Sc7CBr12 (space group R3); r²SCAN+rVV10; V/N: 24.5 Å3/atom
C12H15Cl3 (space group P-1); r²SCAN+rVV10; V/N: 9.6 Å3/atom